| compound | system | method | remark | ²⁹Si a$_{iso}$ [MHz] | axial component b of the ²⁹Si hyperfine tensor (A∥ = a + 2b) [MHz] |
|---|---|---|---|---|---|
| diamond cubic Si | substitutional Zn next to a lattice vacancy, charge -2, spin 1, about C3v symmetry, nucleus: Si with 3 Si at 2.33 to 2.36 Å and 1 Zn at 2.38 Å, 4.33 Å from the atom with the most spin, mean of 3 alike | hybrid DFT (HSE06) | the isotropic part lacks core polarization | -10.9 | -1.96 |